Simulation summary

Q: What does r2SCAN meta-GGA give for La2Ru3Ge in R-3m?
A: The modulus of the ruthenium nuclear quadrupole coupling e²Qq/h is 90.5 MHz, the frequency of the uppermost Ru NQR line is 24.9 MHz, the V_zz(Ge) is -6.85 ×10²¹ V/m², the asymmetry parameter of the electric field gradient at Ge is 0.00, the modulus of the germanium nuclear quadrupole coupling e²Qq/h is 32.5 MHz and the frequency of the uppermost Ge NQR line is 5.41 MHz.

Q: What does r2SCAN meta-GGA give for CsGaTiO4 in Cm?
A: The modulus of the titanium nuclear quadrupole coupling e²Qq/h is 14.0 MHz and the frequency of the uppermost Ti NQR line is 2.97 MHz.